An O atom (bonded to 2 In and 1 Zn; to 2 In, 1 Ga and 1 Zn without the defect; 2.49 Å from the defect) at an O vacancy holding one H (charge +1; as H on metal; the missing O was bonded to 1 In and 2 Ga; nearest metals Ga at 1.8 Å, Ga at 2.0 Å, In at 2.5 Å, In at 3.2 Å and Zn at 3.2 Å) in amorphous InGaZnO₄ quenched at 270 K/ps was studied in r2SCAN (remark: such values missed their lab check; a learned potential made the glass; includes a lasting rearrangement of the glass), where its ¹⁷O C_Q equals 5.86 MHz and its quadrupolar asymmetry equals 0.86.